We ran PBEsol on rescaled r2SCAN geometries on an interstitial iodine atom in hexagonal tantalum nitride (#189) (I takes a site of N and pushes that atom out, under 1 bar of I2, if no compound forms) (remark: not checked against measurements; the small cell strains the interstitial, raising its energy) and found that its log₁₀ solubility of I (I/host atomic ratio) at 100 °C is -167.4, its log₁₀ solubility of I (I/host atomic ratio) at 400 °C is -95.2 and its log₁₀ solubility of I (I/host atomic ratio) at 800 °C is -61.6. We ran r2SCAN + one-dimensional multiphonon theory with HSE06 coupling on gold substituting for zirconium in m-zirconia (net spin 0 μB at charge -1 and 1 μB at charge -2) (remark: the host also self-traps holes; other routes probably dominate; such values missed their lab check badly, and real capture can be far faster) and found that its hole trapping cross-section at 300 K, direct multiphonon mechanism, trap charge -2 before capture is 2e-20 cm². We ran r2SCAN on HSE06 geometries on tungsten substituting for hafnium in HZO (#7) (polar orthorhombic phase, Hf and Zr in alternate (001) planes, charge -1, spin 3/2, about C1 symmetry) and found that its net unpaired spin on all hafnium atoms combined is 0.05 electrons, its net unpaired spin on all oxygen atoms combined is 0.64 electrons, its net unpaired spin on all tungsten atoms combined is 2.13 electrons and its net unpaired spin on all zirconium atoms combined is 0.19 electrons. When an added helium atom in amorphous Ti42Si8N50 (in one cell, at the highest saddle of the easiest endless path, with nearby atoms Ti 1.80, N 1.97, Ti 2.07, Ti 2.11 Å away, without zero-point energy) is calculated with PBEsol on rescaled r2SCAN geometries (remark: not checked against measurements; a cell of the glass isn't fully settled; the settled glass's own saddles weren't calculated, which makes the barrier unsure; for H in metallic glasses such barriers are mostly above the measured ones; a learned potential made the glass), the activation energy for permeation per atom, referenced to gaseous He is 2.77 eV and the activation energy for diffusion is 2.34 eV. When Hf on Al's site next to a vacancy of Al in theta-Al2O3 (C2/m) (charge +1, spin 3/2, on the Al site with 4 O at a mean 1.77 Å and the Al site with 4 O at a mean 1.77 Å, about Cs symmetry, nucleus: O with 3 Al at 1.76 to 1.89 Å, 2.46 Å from the atom with the most spin, mean of 2 alike) is calculated with DD-PBE0 on HSE06 geometries (remark: the ground state is unsure), the a_iso(¹⁷O) is -9.56 MHz, the anisotropic ¹⁷O hyperfine coupling constant b (A∥ = a + 2b) is -5.25 MHz, the oxygen-17 quadrupole coupling constant (QCC) is 2.15 MHz and the spin-up minus spin-down electron count in the atom's Voronoi cell is 0.085 electrons. When the gas-phase ligand exchange Ru(acac)3 + BH3 → RuH(acac)2 + BH2OC(CH3)(CHC(CH3)(O)) (acac: acetylacetonate) is calculated with PBE0-D3(BJ)//ωB97X-D3(BJ) (remark: not checked against measurements), the transition-state enthalpy (298 K, doublet, step 1 of 2) relative to infinitely separated reactants is -27.0 kJ mol⁻¹. When Ti-for-Ru substitution at the coincidence-site-lattice interface of RuAl(110) with O-terminated α-quartz SiO2(0001) (one solute atom per 1.26 nm², matched at 10:6 surface cells, rotated by 0°, SiO2 strained by 1.1% and -1%) is calculated with r2SCAN (remark: this method missed its lab check; an idealized interface, with no sites tried inside the SiO2; the partner has distorted; may not be fully relaxed; the host has moments that may be an artifact; the interface was relaxed in a higher electronic state; the conductor would break within itself first; the fracture surfaces are metastable; the bare oxygen-rich face may have a lower form), the Rice-Wang change in cleavage work per impurity atom (negative when embrittling), impurity left on the RuAl side of the cleaved interface is 0.14 eV and the change in ideal work of separation per unit area on solute segregation, solute remaining on the RuAl surface is 0.02 J/m2. When the reaction O-H* + AlMe2(OiPr) → O-AlMe(OiPr)* + CH4 (first ligand exchange) on Si(100)-(2×1), with one OH and one H on each dimer, and every OH on the same side of the row (1.18 nm² cell) is calculated with HSE06-D3(BJ)//r2SCAN+rVV10 with a ωB97M-V cluster correction (remark: not checked against measurements), the adsorption energy E_ads of the reactant (negative = exothermic) is -1.74 eV, the reaction energy with reactants and products at infinite separation is -2.17 eV, the ΔE (separated reactants → adsorbed products, before desorption) is -2.39 eV and the volatile by-product desorption energy is 0.21 eV. When an O atom (bonded to 2 In and 2 Zn; 3.57 Å from the defect) at interstitial H (charge -1; as H on metal; nearest metals Zn at 1.6 Å, Zn at 2.4 Å, In at 2.7 Å, In at 3.3 Å and In at 3.4 Å) in In-Zn-O in the amorphous phase (In:Zn at. ratio 2:1) is calculated with LAK on r2SCAN geometries (remark: such values missed their lab check; a learned potential made the glass; usually not the lowest form at this charge), the ¹⁷O C_Q is -1.65 MHz. When a free-standing 0.96 nm diameter [100] nanowire of Mo3Si (Pm-3n) (24 atoms per repeat, as Mo18Si6) is calculated with r2SCAN (remark: not checked against measurements; magnetic here, unlike the bulk, perhaps spuriously), the per-atom excess energy E_exc vs. bulk (0 K) is 1.166 eV atom⁻¹ and the excess energy per unit nominal surface area at 0 K is 3.05 J/m2. When interstitial O atom in the vicinity of the a-La2O3/a-SiO2 interface (4.4 Å into the amorphous La2O3 from interface 1, bonded to 2 La + 1 Si at charge +2, bonded to 2 La + 1 Si at charge -2, Fermi level at the VBM of amorphous La2O3, against O2 molecules) is calculated with HISS (remark: one site in one model; the defect moves or rebonds away from this site; not checked against measurements), the E^f (q = 0) is -0.33 eV. When a Cl atom (in a molecule with no bond to the surface; bonded to Si; one of 6 alike) of intact adsorbed Si2Cl6 on adsorbate-free Ir(111) (coverage 0.98 per nm²) is calculated with r2SCAN+rVV10 (remark: at best metastable, as a reacted form is lower), the d(Cl–Si) is 2.04 Å and the height relative to the topmost heavy atom of the surface before adsorption is 3.4 Å. When Ni(tmeda)Cl2* + AlI2* -> Ni(tmeda)Cl* + AlClI2* on the Al-terminated (100) surface of NiAl (tmeda: tetramethylethylenediamine) is calculated with harmonic transition-state theory on r2SCAN+rVV10//rev-vdW-DF2 (remark: the same calculation in rev-vdW-DF2 missed its lab check on barriers; an adsorbate has partly split; the barrier may be far too high, as the path may not begin at the reactant's lowest pose; only an estimate, as no saddle converged; further bonds break past the saddle), the common logarithm of the rate constant of the forward reaction in s⁻¹ per site, at 200 °C and unit coverages is 0.5, the common logarithm of the rate constant of the forward reaction in s⁻¹ per site, at 300 °C and unit coverages is 2.7 and the common logarithm of the rate constant of the forward reaction in s⁻¹ per site, at 400 °C and unit coverages is 4.3. We ran r2SCAN on La segregated at the Σ9 (221)[1-10] symmetric tilt grain boundary in bcc Mo (one solute atom per 0.89 nm²) (remark: not checked against measurements) and found that its ΔE_seg,FS from substitutional bulk Mo, solute in as-cleaved position, negative if bound is -4.79 eV. When boron diffusing interstitially in hexagonal niobium disilicide (#180) (at the highest saddle for diffusion in three dimensions, B next to 1 Si and 1 Nb) is calculated with r2SCAN (remark: rough, from a coarse k-mesh), the V_rel is 10.2 Å^3. We ran r2SCAN+rVV10 on a loss peak (mostly the O-H stretch of hydrogen-bonded OH bonded to Si and Ta) in the infrared difference spectrum (after less before, reacting groups only, field normal to the surface, 20 cm-1 line width) of the step Ta-O-H* + HfCl4 → Ta-O-HfCl3* + HCl (earlier: TaCl5 binds at O-H and loses Cl as HCl, then H2O replaces the grafted group's Cl with OH, releasing HCl (four times)) on hydroxylated α-cristobalite SiO2(101) (single silanols, 4.9 OH/nm²) (1.6 nm² cell) (remark: such values missed their lab check in r2SCAN+rVV10; the product may have lower forms) and found that its harmonic vibrational wavenumber ν̃ is 3661 cm⁻¹. When the band of the Hf-O stretch of OH bonded to Hf (one mode per cell) at the reacting site before the step O-H* + MoOCl4 → O-MoOCl3* + HCl on (-111) facet of monoclinic HfO2 hydroxylated to 2.3 terminal and 2.3 bridging OH sites per nm² (1.3 nm² cell) is calculated with r2SCAN+rVV10 (remark: other bonds also changed, which the equation doesn't show), the average bond length for the stretching mode is 2.037 Å and the interatomic force constant along the bond axis, from the Cartesian Hessian is 12.6 eV/Å². When an ordered monolayer of the phosphonic acid C11H23O3P (R-PO(OH)2 → RPO3H* + ½ H2, R = undec-10-enyl) on bare Pt(111) substrate (5 molecules per nm², 1 per cell) is calculated with BEEF-vdW on rev-vdW-DF2 geometries (remark: not checked against measurements), the φ (uncoated substrate) is 5.92 eV. We ran HSE06 ΔSCF on r2SCAN+rVV10 geometries on a C atom (in C4FeO4; bonded to O and Fe; one of 4 alike) of the adsorbed product of the step Fe(CO)5 → Fe(CO)4* + CO on β-Si3N4(0001) (6.0 NH2/nm², 6.0 NH/nm²) (coverage 0.67 per nm²) (remark: not checked against measurements; the product may have lower forms; less sure, as electrons probably drifted into a level that the hole pulls down) and found that its core-level C 1s binding-energy shift (relative to C bonded to O and Fe in gaseous Fe(CO)5, a mean over 5 such atoms) is -3.09 eV. When the recoil ejection of RuO from the surface of initially bare Ru(0001), then modified (added O: 11.9 per nm²) (kick along the outward normal to the group RuO as a whole with ligands that it shared with its neighbours, which has 9 Ru-Ru, 2 Ru-O and 2 O-Ru bonds to the surface and whose Ru lies 1.20 Å below the highest atom, 0.76 nm² cell at 0 K) is calculated with r2SCAN (remark: this method missed its lab check on differences between elements' cohesive energies), the unrelaxed removal energy of neutral RuO (all atoms fixed) is 10.04 eV. When a single Ge adatom on TiN(111), with a full layer of O in the places of the next N is calculated with r2SCAN+rVV10 (remark: an idealized termination), the minimum adatom–O distance in the ground-state adsorption geometry is 1.99 Å, the Δz from the clean surface's topmost atom, at the most stable binding site is 1.38 Å, the Bader charge at the most stable site is 1.38 e and the absolute value of the Hirshfeld-projected spin moment on the adatom, most stable site is 0.00 μB. When Au migration by the vacancy mechanism in ScAl (Pm-3m) (on Al's site, paired with a vacancy of Al) is calculated with optB86b-vdW on r2SCAN geometries (remark: the same calculation in r2SCAN missed its lab check; the whole cell distorts, so it may depend on the cell's size; an upper bound), the activation energy for diffusion with a frozen-in vacancy concentration is 2.33 eV. We ran r2SCAN on interstitial O in amorphous In-Zn oxide (In:Zn = 1:3) (at a site where it rests at charge 0 as a peroxide ion, with O bonded to Zn at 1.94 Å, Zn at 2.09 Å, In at 2.42 Å, and O bonded to Zn at 2.01 Å, In at 2.16 Å, Zn at 2.50 Å) (remark: a learned potential made the glass; not checked against measurements, and a related check on crystals missed; a single hole may be bound too weakly; one site in one model) and found that its effective correlation energy U is -0.12 eV. When technetium substituting for tin in cassiterite (tin dioxide) (net spin 2 μB at charge +1 and 3 μB at charge 0) is calculated with HISS (remark: such values missed their lab check), the vertical emission energy for radiative electron capture at charge state +1 is 1.34 eV, the vertical photoionization energy for electron emission from charge state 0 is 3.29 eV, the vertical emission energy for radiative capture of a hole by the defect in charge state 0 is 0.76 eV and the vertical photoionisation energy for hole release from charge state +1 is 2.71 eV.